Calculated properties

Task: estimate the transition-state theory on rev-vdW-DF2//r2SCAN+rVV10 result for the reaction O-H* + O-BCl2* → (O)2BCl* + HCl (later ligand exchange; following O-H* + BCl3 → O-BCl2* + HCl; the grafted B is bonded to one O of the surface) on α-cristobalite SiO2(101) with single silanols (one OH per surface Si) at 4.9 per nm² (1.63 nm² supercell) (remark: r2SCAN+rVV10 missed its lab check on barriers).
Answer: log10 of the rate constant in s⁻¹ at 100 °C 1.7, log10 of the rate constant in s⁻¹ at 200 °C 3.5, log10 of the rate constant in s⁻¹ at 300 °C 4.7 and log10 of the rate constant in s⁻¹ at 400 °C 5.6

Task: estimate the HSE06 on r2SCAN geometries result for an O atom (bonded to 1 In and 3 Zn at 1.98 to 2.12 Å) in amorphous In-Ga-Zn-O (In:Ga:Zn = 2:1:1) (pristine structure from quench run 6) (remark: such values missed their lab check; a learned potential made the glass).
Answer: ¹⁷O C_Q -1.98 MHz

Q: What does ωB97M-V/SMD//B3LYP-D4 give for Si–O bond cleavage by HF in the low-k organosilicate cluster model Si(OSiH3)(CH3)2-OSiH3 in aqueous solution (associative pathway, 3 additional explicit waters, etchant concentration 1 mol/L) (remark: this method missed its lab check; the change with temperature is unreliable)?
A: The activation free energy at 80 °C (largest rise from the reactants or any earlier minimum) is 101.0 kJ/mol and the log10 of the pseudo-first-order Eyring rate constant per bond in s⁻¹ at 80 °C and 1 mol/L etchant is -2.1.

Q: What does rev-vdW-DF2 give for HfNCl3 adsorbed on Hf/N-terminated HfN(100)?
A: The shortest Hf–N bond length between adsorbate and surface is 2.14 Å, the minimum Hf(ads)-Hf(surf) bond distance is 3.00 Å, the shortest Cl–Hf bond length between adsorbate and surface is 2.59 Å, the shortest N–Hf bond length between adsorbate and surface is 1.97 Å, the longest Hf–Cl bond in the adsorbed species is 2.71 Å and the Hf–N bond length in the adsorbate is 1.90 Å.